Computed values

r2SCAN+rVV10 with HSE06 band edges gives rock-salt LiF(100) with an orthorhombic YGe(111) overlayer (remark: this method failed a lab check: a barrier's change between two metals on one substrate) a Schottky barrier to the conduction band of 4.60 eV and a Schottky barrier to the valence band of 7.25 eV.
r2SCAN+rVV10 with HSE06 band edges gives the Ir(100)–1L-h-BN interface a Schottky barrier to the conduction band of 3.705 eV and a Schottky barrier to the valence band of 1.916 eV.
HSE06 with spin–orbit coupling predicts that Ge/Al0.9375Ga0.0625As on GaAs(110) (remark: this method failed a lab check: barrier for electrons) has a conduction band discontinuity ΔEc (positive if higher in Al0.9375Ga0.0625As) of 0.047 eV.
r2SCAN+rVV10 with HSE06 band edges predicts that F-43m ZnSe(100) on F-43m CuBr(100), fit 2 (remark: not checked against measurements) has a valence band discontinuity ΔEv (positive if higher in ZnSe) of -0.74 eV and a conduction band discontinuity ΔEc (positive if higher in ZnSe) of -0.58 eV.
a dielectric-dependent hybrid with spin–orbit coupling gives the PbSnO3–PbZrO3 heterointerface on a (001) PbZrO3 substrate (remark: this method failed a lab check: barrier for electrons) a conduction band discontinuity ΔEc (positive if higher in PbZrO3) of 0.867 eV.
r2SCAN+rVV10 gives hexagonal BN(0001) covered by orthorhombic Pb3O4(110) a work per unit area to separate the interface into two free surfaces of 0.31 J m-2, a smallest cross-interface atomic separation of 3.15 angstrom and a potential step due to the interface dipole of 0.23 eV.
r2SCAN+rVV10 with HSE06 band edges predicts that F-43m SiGe(110) on I-42d AgGaS2(101) has a valence band discontinuity ΔEv (positive if higher in SiGe) of 1.08 eV and a conduction band discontinuity ΔEc (positive if higher in SiGe) of -0.18 eV.
r²SCAN predicts that Ni2In3 on a GaN(000-1) substrate has an interfacial energy σ of 1.62 J m-2.
r²SCAN predicts that Nb6C5 on a GaAs(100) substrate has an interfacial energy σ of 0.96 J m-2.
a dielectric-dependent hybrid with spin–orbit coupling predicts that the PbHfO3–BiInO3 heterointerface on a (001) PrScO3 substrate (remark: this method failed a lab check: barrier for electrons) has a conduction band discontinuity ΔEc (positive if higher in BiInO3) of 0.048 eV.
r2SCAN+rVV10 predicts that Pm-3m LaPb3(111) on P63mc CdBr2(0001) [4H polytype] has a smallest cross-interface atomic separation of 3.29 angstrom and a potential step due to the interface dipole of -0.28 eV.
a dielectric-dependent hybrid with spin–orbit coupling predicts that β-Al0.25In0.25Ga1.5O3/β-Al0.25Ga1.75O3 on β-Al0.25In0.25Ga1.5O3(001) (remark: this method failed a lab check: barrier for holes) has a valence band discontinuity ΔEv (positive if higher in β-Al0.25In0.25Ga1.5O3) of -0.030 eV.